| Crystal | System | Method | Remark | (+1/0) charge transition level above the VBM of 4H-SiC [eV] | (0/-1) charge transition level above the VBM of 4H-SiC [eV] |
|---|---|---|---|---|---|
| C on Si's site near the interface of nitrided SiO2 on the polar faces of 4H-SiC | 3.2 Å into the 4H-SiC from interface 1, the Si face, (0001), of 4H-SiC against nitrided SiO2 | HISS | one site in one model; the same calculation in HSE06 missed its lab check | 0.85 | 3.03 |